Computed values

## AlInS<sub>3</sub> (space group R3c)
MACE-MPA-0 (machine-learned potential) results
polycrystalline transverse sound velocity: 2.818 km/s
Debye temperature from elastic constants: 347.3 K

## GeHfNbO<sub>8</sub>Zr (space group P222)
MACE-MPA-0 (machine-learned potential) results
polycrystalline transverse sound velocity: 3.450 km/s
Debye temperature from elastic constants: 520.3 K

## As<sub>4</sub>HfMg<sub>2</sub>Si (space group I-4)
SevenNet-l3i5 (machine-learned potential) results
polycrystalline transverse sound velocity: 1.673 km/s
Debye temperature from elastic constants: 189.6 K

## Cr<sub>3</sub>N<sub>6</sub>Nb<sub>2</sub>Ta (space group P31m)
PET-OMat-S (machine-learned potential) results
polycrystalline transverse sound velocity: 2.358 km/s
Debye temperature from elastic constants: 347.2 K

## AlMgO<sub>8</sub>Sc<sub>3</sub>Zn (space group R3m)
rigid-ion Morse (force field) results
polycrystalline transverse sound velocity: 4.362 km/s
Debye temperature from elastic constants: 646.5 K

## AlRu<sub>3</sub>Sc<sub>2</sub> (space group P-3m1)
PET-MAD-S 1.6 (machine-learned potential) results
polycrystalline transverse sound velocity: 2.912 km/s
Debye temperature from elastic constants: 390.6 K

## O<sub>8</sub>SnW<sub>3</sub> (space group Immm)
PBEsol results
polycrystalline transverse sound velocity: 3.098 km/s
Debye temperature from elastic constants: 458.5 K

## As<sub>3</sub>PSc<sub>4</sub> (space group Pm-3m)
PET-OMat-S (machine-learned potential) results
polycrystalline transverse sound velocity: 3.436 km/s
Debye temperature from elastic constants: 416.5 K

## CdMg<sub>2</sub>O<sub>6</sub>Zn<sub>3</sub> (space group P31m)
r²SCAN+D3(BJ)-ATM results
polycrystalline transverse sound velocity: 2.782 km/s
Debye temperature from elastic constants: 403.9 K

## C<sub>2</sub>NNb<sub>2</sub>Ta<sub>4</sub> (space group P1)
MACE-MPA-0 (machine-learned potential) results
polycrystalline transverse sound velocity: 2.835 km/s
Debye temperature from elastic constants: 393.9 K

## Co<sub>2</sub>NiPtSi<sub>8</sub> (space group P2/m)
PET-OMat-S (machine-learned potential) results
polycrystalline transverse sound velocity: 2.700 km/s
Debye temperature from elastic constants: 378.9 K

## Hf<sub>2</sub>NScZr (space group Cmcm)
PET-OMat-S (machine-learned potential) results
polycrystalline transverse sound velocity: 2.628 km/s
Debye temperature from elastic constants: 327.3 K

## In<sub>4</sub>N<sub>3</sub>P (space group P-43m)
PET-OMAD-S (machine-learned potential) results
polycrystalline transverse sound velocity: 2.490 km/s
Debye temperature from elastic constants: 319.3 K

## Mn<sub>2</sub>S<sub>3</sub>Sc (space group Immm)
PET-OMat-S (machine-learned potential) results
polycrystalline transverse sound velocity: 3.324 km/s
Debye temperature from elastic constants: 426.1 K

## Ge<sub>4</sub>Sn (space group Imm2)
PET-MAD-S 1.6 (machine-learned potential) results
polycrystalline transverse sound velocity: 2.443 km/s
Debye temperature from elastic constants: 275.0 K

## Ba<sub>3</sub>O<sub>12</sub>SrZr<sub>4</sub> (space group Pm)
rigid-ion Morse (force field) results
remark: doubtful
polycrystalline transverse sound velocity: 4.151 km/s
Debye temperature from elastic constants: 561.0 K

## Cs<sub>3</sub>KO<sub>4</sub>Tl<sub>4</sub> (space group P1)
PBEsol results
polycrystalline transverse sound velocity: 1.266 km/s
Debye temperature from elastic constants: 140.2 K

## Co<sub>3</sub>Fe<sub>2</sub>O<sub>8</sub>Zn (space group Imm2)
MACE-MPA-0 (machine-learned potential) results
polycrystalline transverse sound velocity: 3.331 km/s
Debye temperature from elastic constants: 502.3 K

## Na3Ba3BiP2 (space group P-6)
r2SCAN results
polycrystalline transverse sound velocity: 2.129 km/s
Debye temperature from elastic constants: 222.7 K

## Sn3GeF8 (space group C2)
SevenNet-0 (machine-learned potential) results
polycrystalline transverse sound velocity: 1.129 km/s
Debye temperature from elastic constants: 138.9 K

## Cd<sub>2</sub>O<sub>6</sub>SnTi (space group R3)
BLYP results
polycrystalline transverse sound velocity: 2.663 km/s
Debye temperature from elastic constants: 375.4 K

## HfO<sub>10</sub>ScY<sub>3</sub>Zr (space group Cm)
SevenNet-0 (machine-learned potential) results
polycrystalline transverse sound velocity: 3.116 km/s
Debye temperature from elastic constants: 418.8 K

## LuO<sub>3</sub>Y (space group R3c)
PBEsol results
polycrystalline transverse sound velocity: 3.029 km/s
Debye temperature from elastic constants: 420.1 K

## Ba<sub>2</sub>Ca<sub>15</sub>Sr (space group C2/m)
MACE-MPA-0 (machine-learned potential) results
polycrystalline transverse sound velocity: 1.889 km/s
Debye temperature from elastic constants: 176.6 K

## HfO<sub>14</sub>SnTi<sub>2</sub>Y<sub>4</sub> (space group C2/m)
MACE-MPA-0 (machine-learned potential) results
polycrystalline transverse sound velocity: 4.115 km/s
Debye temperature from elastic constants: 586.5 K

## S<sub>5</sub>SeSn<sub>4</sub>Te<sub>2</sub> (space group Cm)
MACE-MPA-0 (machine-learned potential) results
polycrystalline transverse sound velocity: 1.950 km/s
Debye temperature from elastic constants: 214.7 K

## K2BiSbO6 (space group R3)
PBE results
polycrystalline transverse sound velocity: 2.327 km/s
Debye temperature from elastic constants: 300.7 K

## NbO<sub>8</sub>TaY<sub>2</sub> (space group C2)
MACE-MPA-0 (machine-learned potential) results
polycrystalline transverse sound velocity: 3.156 km/s
Debye temperature from elastic constants: 449.6 K

## Ge<sub>5</sub>Si<sub>3</sub> (space group P-43m)
GFN1-xTB (tight binding) results
polycrystalline transverse sound velocity: 3.080 km/s
Debye temperature from elastic constants: 357.2 K

## Au<sub>7</sub>Cs<sub>2</sub>Rb<sub>2</sub>Sn<sub>2</sub> (space group R3m)
PET-OMat-S (machine-learned potential) results
polycrystalline transverse sound velocity: 1.135 km/s
Debye temperature from elastic constants: 119.2 K

## PbPt<sub>4</sub>Sn<sub>3</sub>Ti<sub>4</sub> (space group P-43m)
MACE-MPA-0 (machine-learned potential) results
polycrystalline transverse sound velocity: 2.074 km/s
Debye temperature from elastic constants: 253.8 K

## O<sub>4</sub>SiTi (space group Cmmm)
PBEsol results
polycrystalline transverse sound velocity: 5.916 km/s
Debye temperature from elastic constants: 935.0 K